## B4 zinc oxide, Au_Zn
DD-RSH-CAM results
remark: this method missed its lab check on levels
ZPL (e⁻ capture at q = +1): 2.43 eV
reorganisation energy λ for electron capture by a centre of charge +1: 0.68 eV
average phonon energy ⟨ħω⟩ for electron trapping at a defect of charge +1: 55 meV
lower bound to the Huang-Rhys S factor for electron capture at a centre in charge state +1: 12.4
classical barrier for electron capture by multiphonon emission at a center of charge +1: 1.13 eV
emission peak energy for radiative electron capture in charge state +1: 1.75 eV

## iodine transfer from adsorbed SiI3OCH(CH2N(CH3)2)(CH3) to the Ni/Si-terminated NiSi(111) surface leaving adsorbed SiI2OCH(CH2N(CH3)2)(CH3)
rev-vdW-DF2 results
remark: it probably has a faster way to split
breaking Si-I bond distance at the TS: 2.94 Å
absolute value of the transition-state imaginary frequency, frozen slab: 29 1/cm
net Bader charge on the adsorbate in the activated complex: -0.48 e
change in forward activation energy on including zero-point energy: -0.03 eV

## cubic cobalt disilicide (space group #225), Ti_Co, chemical-potential range limited by precipitation of the pure elements or by vacancies forming spontaneously, without other compounds as competing phases
optB86b-vdW on r2SCAN geometries results
remark: not checked against measurements
E_sol(Ti), Co-rich, μ_Ti = E_bulk(Ti): 2.18 eV
E_sol(Ti), Si-rich, μ_Ti = E_bulk(Ti): 0.84 eV

## tetragonal copper dialuminide (space group #140), neutral Va_Al, Al chemical potential set to that of the pure element
DFT (r2SCAN) results
remark: not checked against measurements
formation enthalpy: 1.4 eV

## iodine incorporated substitutionally at one site in the highest atomic plane of the stepped rhodium (211) surface, I moves off-site on relaxation
r2SCAN+rVV10 on rescaled rev-vdW-DF2 geometries results
remark: the same calculation in rev-vdW-DF2 missed its lab check on pure metals; the slab may have a lower magnetic state
substitution energy of I for Rh (I referenced to gas-phase HI minus ½ H2, Rh to solid Rh): -2.29 eV
seg. energy (ref. like site at depth 4.5 Å, negative favors this site): -4.90 eV

## a-SiO2 in the dried state (surface concentration of free OH: 1.4/nm²) with Si sites that are strained and exposed, reaction O-H* + SiMe3(NMe2) → O-SiMe3* + HNMe2 (SiMe3(NMe2) = (dimethylamino)trimethylsilane), at a gas pressure of 10 Pa, in a 1.45 nm² simulation cell
transition-state theory on optB88-vdW//r2SCAN+rVV10 results
remark: r2SCAN+rVV10 missed its lab check on sticking probabilities; one patch of a glass that a learned potential made; the slab has a lower form; with estimated vibrations
log10(k/s⁻¹) from the adsorbed state at 250 °C: 2.5

## gaseous C3F8, name: octafluoropropane
PBE0-D3(BJ)//ωB97X-D3(BJ) results
remark: not checked against measurements; the ion is at best metastable
adiabatic electron affinity EA_ad (pronounced bond stretching in the anion): -0.08 eV
vertical electron detachment energy of the strongly stretched anion: 3.13 eV

## orthorhombic SrIrIn4 (space group #51), r²SCAN geometry, b < c < a setting
r2SCAN with spin–orbit coupling results
ballistic conductance per unit area across the (111) plane: 0.271 ×10¹⁵ S/m²

## gaseous W(CO)3(PH3), name: tricarbonyl(phosphine)tungsten
binary-encounter-Bethe (BEB) theory on Hartree-Fock orbitals with an ωB97M-V threshold results
remark: not checked against measurements; Hartree-Fock's electronic state may differ from DFT's
total electron ionization cross section at 8 eV: 0.126 Å²
total electron ionization cross section at 10 eV: 1.33 Å²
total electron ionization cross section at 12 eV: 2.48 Å²
total electron ionization cross section at 15 eV: 4.05 Å²
total electron ionization cross section at 20 eV: 7.45 Å²
total electron ionization cross section at 30 eV: 13.0 Å²

## 6-layer stack of InSe in AbbA BccB AbbA BccB AbbA BccB stacking, stacking written from the bottom layer up, anion sites capitalized
r2SCAN+rVV10 results
remark: not checked against measurements
CBM weight on layer 5 from the bottom: 17 %
CBM weight on layer 6 from the bottom: 10 %

## (Y, Ta) co-doped monoclinic HfO2 (P21/c) with 12.5% Y and 12.5% Ta on the cation sites, 0 GPa, Hf24Y4Ta4O64 quasirandom supercell, single configuration
DFT (LDA) results
remark: not checked against measurements
shortest edge length of the pseudo-cubic unit cell: 5.065 Å
pseudocubic lattice parameter bpc, with apc ≤ bpc ≤ cpc: 5.166 Å
pseudocubic long-axis length: 5.219 Å

## HNMe2 adsorbed on hydroxylated hexagonal La2O3(0001), with 10.0 OH per nm², 0.83 intact molecules per nm²
r2SCAN+rVV10 results
remark: one of several forms of this termination; the surface is metastable, as it has a lower form; a bond of the surface opens
length of the shortest adsorbate-to-surface N-La bond: 2.87 Å
length of the shortest N-H···O H-bond, measured from the adsorbate H atom to the acceptor: 1.84 Å
largest N-H bond length change upon adsorption: 0.018 Å

## an isolated pair of neutral Rh and Xe atoms, lowest electronic state found, classical scattering by the repulsive part of the potential, Rh striking Xe at rest, by laboratory energy
scalar-relativistic r2SCAN results
remark: not checked against measurements
−(1/N)(dE/dx)_n at E = 178 eV: 475 eV Å²
−(1/N)(dE/dx)_n at E = 535 eV: 933 eV Å²
−(1/N)(dE/dx)_n at E = 1784 eV: 1750 eV Å²
−(1/N)(dE/dx)_n at E = 5351 eV: 2860 eV Å²

## 5-layer stack of BN in Ab Bc Ca Ab Ca stacking, stacking written from the bottom layer up, anion sites capitalized
DFT (LDA) results
remark: not checked against measurements
calculated VBM–CBM gap: 3.9 eV

## non-crystalline Al2O3 with 7.2 surface OH groups per square nanometer, reaction O-H* + MoO2Cl2 → O-MoO2Cl* + HCl at a full inhibitor layer of methanesulfonic acid (bound by MeSO3H + OH* → CH3SO3* + H2O; 3.6 per nm²), at a gas pressure of 10 Pa, in a 1.11 nm² simulation cell
transition-state theory on ωB97M-V//r2SCAN+rVV10 results
remark: not checked against measurements; one patch of a glass that a learned potential made; the slab has a lower form; with estimated vibrations
log10(k/s⁻¹) from the adsorbed state at 400 °C: -2.0

## bare Mo(110), ordered monolayer of the sulfonic acid C18H38O3S (R-SO3H → RSO3* + ½ H2, R = octadecyl), 3.58 molecules per nm², 1 per cell
optB88-vdW on rev-vdW-DF2 geometries results
remark: not checked against measurements; noisy by about 0.05 eV
substrate work function before coating: 4.85 eV